Computed values

formula & system & method & remark & result \\
\hline
initially bare β-Si3N4(10-10), after replacing 2 N by 3 O at 2.3 places per nm² & 1.32 nm² cell & r2SCAN+rVV10 & a rebuilt layer, which a real surface needn't reach & mean Bader charge before the modification (surface Si bonded to 1 O of the added atoms) 3.16 e; mean Bader charge after the modification (surface Si bonded to 1 O of the added atoms) 3.21 e; mean length of the intact back bonds to N before the modification (surface Si bonded to 1 O of the added atoms) 1.747 Å; mean length of the intact back bonds to N after the modification (surface Si bonded to 1 O of the added atoms) 1.749 Å \\
initially bare TiN(111), ending in Ti, after replacing 6.5 N per nm² by 3 Cl each & 0.93 nm² cell & r2SCAN+rVV10 & a rebuilt layer, which a real surface needn't reach; r2SCAN+rVV10's magnetism here may be an artefact; the slab may be too thin & mean Bader charge before the modification (surface Ti bonded to 1 Cl of the added atoms) 1.42 e; mean Bader charge after the modification (surface Ti bonded to 1 Cl of the added atoms) 1.21 e; mean length of the intact back bonds to N before the modification (surface Ti bonded to 1 Cl of the added atoms) 2.096 Å; mean length of the intact back bonds to N after the modification (surface Ti bonded to 1 Cl of the added atoms) 2.074 Å \\
a rearranged form of amorphous SiO2 with F, after adsorbing 0.7 HF per nm² & 1.45 nm² cell & r2SCAN+rVV10 & a rebuilt layer, which a real surface needn't reach; one patch of a glass that a learned potential made & mean Bader charge before the modification (surface Si bonded to 1 F of the added atoms) 3.37 e; mean Bader charge after the modification (surface Si bonded to 1 F of the added atoms) 3.38 e; mean length of the intact back bonds to O before the modification (surface Si bonded to 1 F of the added atoms) 1.622 Å; mean length of the intact back bonds to O after the modification (surface Si bonded to 1 F of the added atoms) 1.601 Å \\
otherwise bare In2O3(111) slab in the bixbyite structure carrying 10.1 adsorbed HF per nm² & 1.78 nm² surface cell & r2SCAN+rVV10 & a rebuilt layer, which a real surface needn't reach & mean Bader charge before the modification (surface In bonded to 2 F of the added atoms) 1.91 e; mean Bader charge after the modification (surface In bonded to 2 F of the added atoms) 2.05 e; mean length of the intact back bonds to O before the modification (surface In bonded to 2 F of the added atoms) 2.178 Å; mean length of the intact back bonds to O after the modification (surface In bonded to 2 F of the added atoms) 2.208 Å \\
initially bare bixbyite Y2O3(111), after replacing 0.5 O per nm² by 2 Cl each & 1.94 nm² cell & r2SCAN+rVV10 & - & mean Bader charge before the modification (surface Y bonded to 1 Cl of the added atoms) 2.19 e; mean Bader charge after the modification (surface Y bonded to 1 Cl of the added atoms) 2.20 e; mean length of the intact back bonds to O before the modification (surface Y bonded to 1 Cl of the added atoms) 2.277 Å; mean length of the intact back bonds to O after the modification (surface Y bonded to 1 Cl of the added atoms) 2.264 Å \\
a rearranged form of amorphous HfO2 with F, after adsorbing 5.0 HF per nm² & 1.20 nm² cell & r2SCAN+rVV10 & a rebuilt layer, which a real surface needn't reach; one patch of a glass that a learned potential made & mean Bader charge before the modification (surface O bonded to 1 H of the added atoms) -1.35 e; mean Bader charge after the modification (surface O bonded to 1 H of the added atoms) -1.33 e; mean length of the intact back bonds to Hf before the modification (surface O bonded to 1 H of the added atoms) 2.153 Å; mean length of the intact back bonds to Hf after the modification (surface O bonded to 1 H of the added atoms) 2.242 Å \\
initially bare Ge(100), with buckled dimers (p(2×2)), after adsorbing 3.1 N per nm² & 1.28 nm² cell & r2SCAN+rVV10 & a rebuilt layer, which a real surface needn't reach & mean Bader charge before the modification (lifted surface Ge bonded to 2 N of the added atoms) 0.03 e; mean Bader charge after the modification (lifted surface Ge bonded to 2 N of the added atoms) 1.04 e \\
Br-exchanged hydroxylated wurtzite ZnO(0001) (initially 5.6 bridging OH per nm², 1.8 OH per nm² converted to Br) & 1.08 nm² surface cell & r2SCAN+rVV10 & a rebuilt layer, which a real surface needn't reach; the polar slab has an unscreened field & mean Bader charge before the modification (surface Zn bonded to 1 Br of the added atoms) 1.32 e; mean Bader charge after the modification (surface Zn bonded to 1 Br of the added atoms) 1.25 e; mean length of the intact back bonds to O before the modification (surface Zn bonded to 1 Br of the added atoms) 2.022 Å; mean length of the intact back bonds to O after the modification (surface Zn bonded to 1 Br of the added atoms) 1.992 Å \\
amorphous InGaZnO4 with 12.0 HF nm⁻² adsorbed on the clean surface & 1.16 nm² surface cell & r2SCAN+rVV10 & a rebuilt layer, which a real surface needn't reach; one patch of a glass that a learned potential made & mean Bader charge before the modification (surface Zn bonded to 2 F of the added atoms) 1.28 e; mean Bader charge after the modification (surface Zn bonded to 2 F of the added atoms) 1.43 e; mean length of the intact back bonds to O before the modification (surface Zn bonded to 2 F of the added atoms) 1.921 Å; mean length of the intact back bonds to O after the modification (surface Zn bonded to 2 F of the added atoms) 2.055 Å \\
O-covered Rh(100) at a coverage of 10.5 O atoms/nm², starting from the clean surface & 1.15 nm² surface cell & r2SCAN+rVV10 & a rebuilt layer, which a real surface needn't reach; its electronic state is in doubt & mean Bader charge before the modification (surface Rh bonded to 2 O of the added atoms) -0.04 e; mean Bader charge after the modification (surface Rh bonded to 2 O of the added atoms) 0.49 e; mean length of the intact back bonds to Rh before the modification (surface Rh bonded to 2 O of the added atoms) 2.653 Å; mean length of the intact back bonds to Rh after the modification (surface Rh bonded to 2 O of the added atoms) 2.772 Å \\
Br-covered Cu(110) at a coverage of 1.4 Br atoms/nm², starting from the clean surface & 0.72 nm² surface cell & r2SCAN+rVV10 & - & mean Bader charge before the modification (surface Cu bonded to 1 Br of the added atoms) 0.00 e; mean Bader charge after the modification (surface Cu bonded to 1 Br of the added atoms) 0.17 e; mean length of the intact back bonds to Cu before the modification (surface Cu bonded to 1 Br of the added atoms) 2.474 Å; mean length of the intact back bonds to Cu after the modification (surface Cu bonded to 1 Br of the added atoms) 2.514 Å \\
hydroxylated α-Al2O3(0001), with 15.3 bridging OH per nm², after replacing 0.7 OH per nm² by F & 1.37 nm² cell & r2SCAN+rVV10 & - & mean Bader charge before the modification (surface Al bonded to 1 F of the added atoms) 2.60 e; mean Bader charge after the modification (surface Al bonded to 1 F of the added atoms) 2.60 e; mean length of the intact back bonds to O before the modification (surface Al bonded to 1 F of the added atoms) 1.896 Å; mean length of the intact back bonds to O after the modification (surface Al bonded to 1 F of the added atoms) 1.884 Å \\
AlN(10-10) (initially clean) + 9.7 HF(ads) per nm² & 0.93 nm² surface cell & r2SCAN+rVV10 & a rebuilt layer, which a real surface needn't reach & mean Bader charge before the modification (surface Al bonded to 1 F of the added atoms) 2.44 e; mean Bader charge after the modification (surface Al bonded to 1 F of the added atoms) 2.53 e; mean length of the intact back bonds to N before the modification (surface Al bonded to 1 F of the added atoms) 1.828 Å; mean length of the intact back bonds to N after the modification (surface Al bonded to 1 F of the added atoms) 1.869 Å \\
initially bare anatase TiO2(101), after adsorbing 7.8 HBr per nm² & 1.16 nm² cell & r2SCAN+rVV10 & a rebuilt layer, which a real surface needn't reach & mean Bader charge before the modification (surface Ti bonded to 1 Br of the added atoms) 2.30 e; mean Bader charge after the modification (surface Ti bonded to 1 Br of the added atoms) 2.30 e; mean length of the intact back bonds to O before the modification (surface Ti bonded to 1 Br of the added atoms) 1.927 Å; mean length of the intact back bonds to O after the modification (surface Ti bonded to 1 Br of the added atoms) 1.959 Å \\
initially bare RuAl(110), after adsorbing 4.0 N per nm² & 1.00 nm² cell & r2SCAN+rVV10 & r2SCAN+rVV10's magnetism here may be an artefact & mean Bader charge before the modification (surface Ru bonded to 1 N of the added atoms) -1.83 e; mean Bader charge after the modification (surface Ru bonded to 1 N of the added atoms) -1.21 e; mean length of the intact back bonds to Al before the modification (surface Ru bonded to 1 N of the added atoms) 2.577 Å; mean length of the intact back bonds to Al after the modification (surface Ru bonded to 1 N of the added atoms) 2.615 Å \\
rearranged form of bare C54-TiSi2(001), after adsorbing 23.0 H per nm² & 1.57 nm² surface cell & r2SCAN+rVV10 & a rebuilt layer, which a real surface needn't reach & mean Bader charge before the modification (lifted surface Si bonded to 3 H of the added atoms) -0.52 e; mean Bader charge after the modification (lifted surface Si bonded to 3 H of the added atoms) 1.80 e; mean length of the intact back bonds to Ti before the modification (lifted surface Si bonded to 3 H of the added atoms) 2.623 Å; mean length of the intact back bonds to Ti after the modification (lifted surface Si bonded to 3 H of the added atoms) 2.711 Å \\